First-principles data

SrTiF6 (R-3m)
functional: WC
theoretical minimum direct band gap: 4.526 eV

HgZnSTe (No. 24), -0.75% [001] uniaxial strain
functional: r²SCAN+SOC
theoretical minimum direct band gap: 0.580 eV

Cd3Se2Te (No. 44)
functional: HSE
theoretical minimum direct band gap: 1.332 eV

Cd4S3Te (No. 156)
functional: HSE
theoretical minimum direct band gap: 0.741 eV

MgSnF6 (No. 148)
functional: QSGW
theoretical minimum direct band gap: 11.99 eV

Zn2SnSiO6 (R3)
functional: rev-vdW-DF2
theoretical minimum direct band gap: 2.631 eV

CdPb3S3Se (No. 160), fixed MgPb3S3Se cell
functional: WC
theoretical minimum direct band gap: 0.554 eV

CsBrF2 (No. 58), +1.5% (010) biaxial strain
functional: HSE
theoretical minimum direct band gap: 5.276 eV